Calculated properties

hexagonal Ti2AlN (titanium aluminum nitride) (P6_3/mmc), interstitial boron, in equilibrium with B2H6 and H2 at 1 bar each, compound phases excluded by r2SCAN (remark: not checked against measurements; beyond the dilute limit, so only a formal value) -> base-10 logarithm of the solid solubility of boron at 400 °C in atoms per matrix atom -0.4, base-10 logarithm of the solid solubility of boron at 800 °C in atoms per matrix atom 1.8
tetragonal Ti2CN (I4_1/amd), interstitial boron, in equilibrium with B2H6 and H2 at 1 bar each, compound phases excluded by PBEsol on rescaled r2SCAN geometries (remark: not checked against measurements) -> base-10 logarithm of the solid solubility of boron at 100 °C in atoms per matrix atom -37.8, base-10 logarithm of the solid solubility of boron at 400 °C in atoms per matrix atom -18.7, base-10 logarithm of the solid solubility of boron at 800 °C in atoms per matrix atom -9.7
cubic cobalt disilicide (Fm-3m), interstitial boron, B pushes one Co aside and takes its lattice position, B2H6/H2 atmosphere at 1 bar of each gas, barring compound formation by PBEsol on rescaled r2SCAN geometries (remark: not checked against measurements; the lowest interstitial has a host atom off its site, which may take a high barrier to reach; in the undisturbed crystal it would dissolve less, bind to vacancies much more strongly and perhaps move faster; beyond the dilute limit, so only a formal value) -> base-10 logarithm of the solid solubility of boron at 100 °C in atoms per matrix atom -1.4, base-10 logarithm of the solid solubility of boron at 400 °C in atoms per matrix atom 1.9, base-10 logarithm of the solid solubility of boron at 800 °C in atoms per matrix atom 3.5
Pd2Si (P-62m), interstitial B, under 1 bar each of B2H6 and H2, if no compound forms by PBEsol on rescaled r2SCAN geometries (remark: not checked against measurements; beyond the dilute limit, so only a formal value) -> base-10 logarithm of the solid solubility of boron at 400 °C in atoms per matrix atom -1.2, base-10 logarithm of the solid solubility of boron at 800 °C in atoms per matrix atom 1.4
tetragonal ruthenium(IV) oxide (P4_2/mnm), interstitial boron, in equilibrium with B2H6 and H2 at 1 bar each, compound phases excluded by r2SCAN (remark: not checked against measurements; run without spin, though r2SCAN would give the crystal moments; beyond the dilute limit, so only a formal value) -> base-10 logarithm of the solid solubility of boron at 100 °C in atoms per matrix atom 33.3, base-10 logarithm of the solid solubility of boron at 400 °C in atoms per matrix atom 20.5, base-10 logarithm of the solid solubility of boron at 800 °C in atoms per matrix atom 14.7
ScAl (Pm-3m), interstitial B, under 1 bar each of B2H6 and H2, if no compound forms by r2SCAN+rVV10 on rescaled r2SCAN geometries (remark: not checked against measurements; beyond the dilute limit, so only a formal value) -> base-10 logarithm of the solid solubility of boron at 400 °C in atoms per matrix atom -0.9, base-10 logarithm of the solid solubility of boron at 800 °C in atoms per matrix atom 1.5